Calculated properties

According to DFT (PBEsol), Mn3Fe3O8 (R-3m, #166) (remark: not the ground state) has a density of states within about 0.4 eV of the Fermi level of 0.833 states/eV per atom, a spin polarisation near the Fermi level of -17.61 % and a largest spin moment on one atom of 4.319 μB.
At the WC level, Ta5NbC6 (Cmmm, #65) shows a density of states within about 0.4 eV of the Fermi level of 0.302 states/eV per atom.
According to DFT (r2SCAN), ordered Zr0.5Ti0.5SnSe4 (P2/m, #10) has a density of states within about 0.4 eV of the Fermi level of 0.227 states/eV per atom.
At the DFT (PBE) level, Co3PdB2 (Fmm2, #42) (spins alternating (100) planes) shows a density of states within about 0.4 eV of the Fermi level of 1.200 states/eV per atom and a largest spin moment on one atom of 0.823 μB.
At the DFT-LDA level, ZrTa6C7 (R-3m, #166) shows a density of states within about 0.4 eV of the Fermi level of 0.298 states/eV per atom.
According to rev-vdW-DF2, ZrSn3Se5Te3 (P3m1, #156) (remark: doubtful: the average over energy may be far from the value at the Fermi level itself, and can even change the other way) has a density of states within about 0.4 eV of the Fermi level of 0.360 states/eV per atom.
At the DFT (PBEsol) level, Hf4Ni3P8 (P-4m2, #115) shows a density of states within about 0.4 eV of the Fermi level of 0.375 states/eV per atom.
According to BLYP, Si3C (P3m1, #156) (at 1.5 GPa) has a density of states within about 0.4 eV of the Fermi level of 0.231 states/eV per atom.
At the SCAN level, Hf5CuSn3 (P63/mcm) shows a density of states within about 0.4 eV of the Fermi level of 0.673 states/eV per atom.
At the DFT (PBEsol) level, SrYCoO4 (Cmmm, #65) (Amm2 order with 67% unlike pairs) (remark: doubtful) shows a density of states within about 0.4 eV of the Fermi level of 0.358 states/eV per atom, a spin polarisation near the Fermi level of -16.14 % and a largest spin moment on one atom of 0.225 μB.
According to DFT (PBE), Sc2Pt8GaSb (R3m, #160) (on the lattice of Lu2Pt8GaSb) has a density of states within about 0.4 eV of the Fermi level of 0.466 states/eV per atom.
According to GFN1-xTB (tight binding), Zr3SnS8 (Imm2) (on the lattice of Mo3SnS8) (remark: doubtful: it relaxed to a cell whose proportions differ from the given one's by over 8%) has a density of states within about 0.4 eV of the Fermi level of 0.288 states/eV per atom.
According to DFT (PBEsol), ordered Hf0.75Zr0.25Mo2 (R3m, #160) (+0.8% biaxial strain in the (0001) plane) has a density of states within about 0.4 eV of the Fermi level of 0.597 states/eV per atom, an energy relative to the unstrained cell of 2.083 meV/atom and a mean in-plane stress, positive in tension of 2.356 GPa.
At the revPBE level, Ru5Rh (P-3m1, #164) shows a density of states within about 0.4 eV of the Fermi level of 0.944 states/eV per atom.
At the optB88-vdW level, Mo3ReS8 (P-6m2, #187) (+1.6% biaxial strain in the (0001) plane) shows a density of states within about 0.4 eV of the Fermi level of 0.276 states/eV per atom.
According to DFT (PBE), W5Mo2C7 (Cm, #8) has a density of states within about 0.4 eV of the Fermi level of 0.177 states/eV per atom.